## delafossite LaCuO2
r2SCAN results
net magnetic moment: 0.0 μB per atom